First-principles data

TASK predicts that H interstitial in the interfacial region of amorphous Al$_{2}$O$_{3}$ on the ($\bar{2}$01) surface of β-Ga$_{2}$O$_{3}$ (4.7 Å into the amorphous Al2O3 from interface 1, bonded to 1 O at charge +1, bonded to 2 Al at charge -1) (remark: one site in one model; one charge is only metastable; its depth differs with its charge; the same calculation in HSE06 missed its lab check) has a thermodynamic transition level ε(+1/0) relative to the β-Ga$_{2}$O$_{3}$ VBM of 6.43 eV and a thermodynamic transition level ε(+1/-1) relative to the β-Ga$_{2}$O$_{3}$ VBM of 4.70 eV.